Formula, Symmetry, System, Method, Result
rhombohedral barium titanium oxide, -, As_O defect, r2SCAN, "net atomic charge of As from Bader analysis, defect charge state +7 2.61 e"
Al₇ScN₈, Cm, "Asᵢ defect, an ordered alloy", r2SCAN, "net atomic charge of As from Bader analysis, defect charge state -1 -1.00 e"
Zn₃MgSe₄, P-43m, "As_Mg defect, an ordered alloy", r2SCAN, "net atomic charge of As from Bader analysis, defect charge state +2 0.65 e; net atomic charge of As from Bader analysis, defect charge state +1 0.66 e; net atomic charge of As from Bader analysis, defect charge state 0 0.43 e; net atomic charge of As from Bader analysis, defect charge state -1 0.20 e"
ZnMgSe₂, P-4m2, "As_Se defect, an ordered alloy", r2SCAN+rVV10, "net atomic charge of As from Bader analysis, defect charge state +4 0.27 e; net atomic charge of As from Bader analysis, defect charge state +2 -0.47 e; net atomic charge of As from Bader analysis, defect charge state 0 -1.09 e; net atomic charge of As from Bader analysis, defect charge state -1 -1.49 e"